compound	space group	case	functional	remark	formation energy [eV]
MgScPdNi	F-43m	neutral Pd-on-Ni antisite, 32-atom cell, from the pure elements	HSE06	doubtful: it includes the strain energy of another functional's geometry	-1.26
Bi1 Cs4 Cu2 Sb1	Amm2	neutral antisite Sb on the Bi sublattice (SbBi), 32-atom cell, from the pure elements	r2SCAN	-	-0.37